First-principles data

- ScCu2InO4 (space group P2/m), biaxially strained by +1% in the (001) plane: revPBE electron effective mass 0.65 m_e
- FeNiB2 (space group Pmn2_1): PBEsol formation energy -0.41 eV/atom